Computed values

PET-OMAD-S (machine-learned potential) run on trigonal Al2Nb3HfC2 (P3m1) finished: shear modulus (Hill average) = 103.1 GPa, Young's modulus (Hill average) = 252.3 GPa, elastic constant C11 = 274.4 GPa, elastic constant C12 = 78.49 GPa, elastic constant C13 = 97.27 GPa, elastic constant C33 = 276.9 GPa
PET-OMat-S (machine-learned potential) run on TaGa2Al (I-4m2) finished: shear modulus (Hill average) = 79.38 GPa, Young's modulus (Hill average) = 198.6 GPa, elastic constant C11 = 225.6 GPa, elastic constant C12 = 127.5 GPa, elastic constant C13 = 59.38 GPa, elastic constant C33 = 255.9 GPa
PBE run on monoclinic InGaO3 (C2/m) finished: shear modulus (Hill average) = 55.02 GPa, Young's modulus (Hill average) = 144.8 GPa, Poisson's ratio (Hill average) = 0.316, longitudinal speed of sound in a polycrystal = 5.834 km/s, transverse speed of sound in a polycrystal = 3.025 km/s, elastic Debye temperature = 430.4 K
MACE-MPA-0+D3(BJ) (machine-learned potential) run on monoclinic GaIn3AsP3 (Pm) finished: shear modulus (Hill average) = 28.41 GPa, Young's modulus (Hill average) = 75.07 GPa, energy of mixing from In3GaP4 and In3GaAs4 in the Amm2 structure = 2.977 meV/atom, Poisson's ratio (Hill average) = 0.321, Vickers hardness (empirical estimate) = 4.290 GPa, longitudinal speed of sound in a polycrystal = 4.736 km/s